DFT results

Within LAK on r2SCAN geometries, an O atom (bonded to 2 In and 1 Zn; 3.61 Å from the defect) at an O vacancy (charge +2; the missing O was bonded to 1 In, 2 Ga and 1 Zn; nearest metals Ga at 2.1 Å, Ga at 2.2 Å, In at 2.5 Å, Zn at 2.8 Å and Ga at 3.7 Å) in InGaZnO₄ (amorphous, low density, 5.53 g/cm³) (remark: such values missed their lab check; a learned potential made the glass) is found to have a ¹⁷O quadrupole coupling constant (C_Q) of 4.25 MHz.

Within HSE06 on r2SCAN geometries, an O atom (bonded to 1 In, 1 Ga and 2 Zn; 2.50 Å from the defect) at interstitial H (charge -1; as H on metal; nearest metals Zn at 1.8 Å, In at 1.8 Å, Zn at 3.0 Å, Ga at 3.0 Å and In at 3.0 Å) in a-In–Ga–Zn–O with cation ratio In:Ga:Zn = 2:1:2 (remark: such values missed their lab check; a learned potential made the glass; usually not the lowest form at this charge; includes a lasting rearrangement of the glass) is found to have a ¹⁷O quadrupole coupling constant (C_Q) of 3.28 MHz.

Within r2SCAN, an O atom (bonded to 3 Ga; to 4 Ga without the defect; 2.36 Å from the defect) at an O vacancy holding one H (charge -1; as H on metal; the missing O was bonded to 3 Ga; nearest metals Ga at 1.3 Å, Ga at 2.0 Å, Ga at 2.4 Å, Ga at 3.0 Å and Ga at 3.5 Å) in amorphous Ga-Zn oxide (Ga:Zn = 5:1) (remark: such values missed their lab check; a learned potential made the glass; metals trap two of the electrons, and in HSE06 such forms are almost never as stable as charge +1) is found to have a ¹⁷O quadrupole coupling constant (C_Q) of 4.70 MHz and an asymmetry parameter of the nuclear quadrupole interaction of 0.51.

An O atom (bonded to 1 Ga and 3 Zn at 1.97 to 2.03 Å) in amorphous In-Ga-Zn oxide (In:Ga:Zn = 3:1:2) (defect-free, quenched sample 3) was studied in r2SCAN with semicore states (remark: such values missed their lab check; a learned potential made the glass), where its ¹⁷O quadrupole coupling constant (C_Q) equals -2.59 MHz.

An O atom (bonded to 4 In; 3.41 Å from the defect) at an O vacancy (charge 0; the missing O was bonded to 2 In and 1 Ga; nearest metals In at 1.5 Å, In at 1.8 Å, Ga at 1.9 Å, Ga at 3.5 Å and In at 3.6 Å) in amorphous In-Ga mixed oxide with a molar In-to-Ga ratio of 2:1 was studied in r2SCAN (remark: such values missed their lab check; a learned potential made the glass), where its ¹⁷O quadrupole coupling constant (C_Q) equals 2.34 MHz and its asymmetry parameter of the nuclear quadrupole interaction equals 0.39.

Within HSE06 on r2SCAN geometries, an O atom (bonded to 3 In and 1 Ga; 3.33 Å from the defect) at interstitial H (charge -1; as a hydroxyl; nearest metals Ga at 2.5 Å, Ga at 2.6 Å, In at 2.8 Å, Ga at 3.1 Å and Ga at 3.1 Å) in a-In–Ga–Zn–O with cation ratio In:Ga:Zn = 2:1:1 (remark: such values missed their lab check; a learned potential made the glass; it may ionize in a larger cell; metals trap two of the electrons, and in HSE06 such forms are almost never as stable as charge +1; includes a lasting rearrangement of the glass) is found to have a ¹⁷O quadrupole coupling constant (C_Q) of 1.80 MHz.

An O atom (bonded to 3 Ga; 3.17 Å from the defect) at an O vacancy holding one H (charge -1; as H on metal; the missing O was bonded to 3 Ga; nearest metals Ga at 1.7 Å, Ga at 1.9 Å, Ga at 2.3 Å, Ga at 3.4 Å and Ga at 3.6 Å) in amorphous form of Ga₂O₃ was studied in HSE06 on r2SCAN geometries (remark: such values missed their lab check; a learned potential made the glass; metals trap two of the electrons, and in HSE06 such forms are almost never as stable as charge +1), where its ¹⁷O quadrupole coupling constant (C_Q) equals 5.68 MHz.

An O atom (bonded to 3 Ga; 3.57 Å from the defect) at interstitial H (charge -1; as a hydroxyl; nearest metals Ga at 2.5 Å, Ga at 2.5 Å, Ga at 2.7 Å, Ga at 3.0 Å and Ga at 3.1 Å) in amorphous In-Ga mixed oxide with a molar In-to-Ga ratio of 1:5 was studied in r2SCAN (remark: such values missed their lab check; a learned potential made the glass; metals trap two of the electrons, and in HSE06 such forms are almost never as stable as charge +1; includes a lasting rearrangement of the glass), where its ¹⁷O quadrupole coupling constant (C_Q) equals 7.43 MHz and its asymmetry parameter of the nuclear quadrupole interaction equals 0.23.

An O atom (neighbours In at 2.04 Å (which has 4 O), Zn at 2.05 Å (5 O), Zn at 2.06 Å (4 O), In at 2.20 Å (4 O); 2.32 Å from the defect) at an O vacancy holding one H (charge +1; as H on metal; the missing O was bonded to 4 In; nearest metals In at 1.9 Å, In at 2.2 Å, In at 2.5 Å, Zn at 2.9 Å and In at 2.9 Å) in amorphous In-Zn mixed oxide with a molar In-to-Zn ratio of 1:2 was studied in r2SCAN (remark: such values missed their lab check; a learned potential made the glass), where its ¹⁷O quadrupole coupling constant (C_Q) equals 4.09 MHz and its asymmetry parameter of the nuclear quadrupole interaction equals 0.25.

Within HSE06 on r2SCAN geometries, an O atom (bonded to 4 In and 1 Zn at 2.02 to 2.46 Å) in amorphous In-Ga-Zn oxide (In:Ga:Zn = 4:1:1) (defect-free, quenched sample 3) (remark: such values missed their lab check; a learned potential made the glass; the sign means little, as η is near 1) is found to have a ¹⁷O quadrupole coupling constant (C_Q) of 1.00 MHz.

Within r2SCAN, an O atom (bonded to 1 In and 2 Zn; 3.51 Å from the defect) at an O vacancy (charge 0; the missing O was bonded to 2 In and 2 Zn; nearest metals In at 2.1 Å, Zn at 2.1 Å, Zn at 2.6 Å, In at 3.2 Å and In at 3.5 Å) in amorphous In-Ga-Zn oxide (In:Ga:Zn = 4:2:3) (remark: such values missed their lab check; a learned potential made the glass; it may ionize in a larger cell; includes a lasting rearrangement of the glass) is found to have a ¹⁷O quadrupole coupling constant (C_Q) of 5.52 MHz and an asymmetry parameter of the nuclear quadrupole interaction of 0.26.

An O atom (bonded to 2 In and 1 Ga at 1.86 to 2.14 Å) in a-In–Ga–Zn–O with cation ratio In:Ga:Zn = 10:1:1 (quenched, defect-free, sample ID 1) was studied in LAK on r2SCAN geometries (remark: such values missed their lab check; a learned potential made the glass), where its ¹⁷O quadrupole coupling constant (C_Q) equals 3.80 MHz.